Simulation summary

crystal & symmetry & system & method & remark & result \\
\hline
wurtzite AlN & P63mc & Al on N's site, net spin 1 μB at charge -1 and 0 μB at charge -2 & DFT (r2SCAN) & such barriers missed their lab check, and real ones can be far lower & classical barrier for electron capture at charge state -1 (configuration-coordinate diagram) 0.00 eV; non-radiative electron-capture barrier by Marcus theory, starting from charge state -1 0.00 eV \\
monoclinic hafnium oxide & P2$_1$/c & O monovacancy adjacent to a Si-on-Hf substitution, O site with 3 Hf ligands, mean bond length 2.08 Å, net spin moment 1 μB when the charge is +1 and 0 μB when it is 0, metastable geometry at charge +1 & DD-r²SCAN & one charge is never the lowest (negative U); such barriers missed their lab check, and real ones can be far lower & classical barrier for electron capture at charge state +1 (configuration-coordinate diagram) 0.28 eV; non-radiative electron-capture barrier by Marcus theory, starting from charge state +1 0.21 eV \\
beta-Ga2O3 & C2/m & Hf on Ga's site next to a vacancy of Ga, on the Ga site with 4 O neighbours at a mean 1.84 Å and the Ga site with 4 O neighbours at a mean 1.84 Å, net spin 2 μB at charge +2 and 1 μB at charge +1 & HISS & one charge is never the lowest (negative U); the pair isn't bound at some charges; the carrier changes its orbital on the way; one vibration describes it poorly; such barriers missed their lab check, and real ones can be far lower & classical barrier for electron capture at charge state +2 (configuration-coordinate diagram) 0.12 eV; non-radiative electron-capture barrier by Marcus theory, starting from charge state +2 0.20 eV \\
3C-silicon carbide & - & Al-on-Si substitution, spin magnetic moments of 1 and 0 μB in charge states 0 and -1, respectively & hybrid DFT (HSE06) & such barriers missed their lab check, and real ones can be far lower & classical barrier for electron capture at charge state 0 (configuration-coordinate diagram) 1.28 eV \\
GaN (gallium nitride) & - & P-on-N substitution adjacent to a Ca-on-Ga substitution, net magnetization 0 μB (q = +3), 1 μB (q = +2), metastable geometry for q = +3 & DFT (r2SCAN) & it has rearranged away from the named sites; one charge is never the lowest (negative U); the same atoms are lower as another defect; one charge would lose its carrier to a band; from an extrapolated curve; such barriers missed their lab check, and real ones can be far lower & classical barrier for electron capture at charge state +3 (configuration-coordinate diagram) 2.18 eV \\
baddeleyite (zirconia) & - & N-on-O substitution, 3-fold Zr-coordinated O site, mean distance 2.09 Å, total magnetic moment 0 μB for q = +5 and 1 μB for q = +4 & hybrid DFT (HSE06) & it has rearranged away from the named sites; the host also self-traps holes; such barriers missed their lab check, and real ones can be far lower & classical barrier to hole trapping by the defect in charge state +4, from configuration-coordinate curves 0.05 eV; Marcus hole-capture barrier, q = +4 0.05 eV \\
diamond cubic Si & Fd-3m & Bi on Si's site next to interstitial F, net spin 0 μB at charge +2 and 1 μB at charge +1 & DD-r²SCAN & one charge is never the lowest (negative U); the pair isn't bound at some charges; from an extrapolated curve; such barriers missed their lab check, and real ones can be far lower & classical barrier to hole trapping by the defect in charge state +1, from configuration-coordinate curves 0.25 eV \\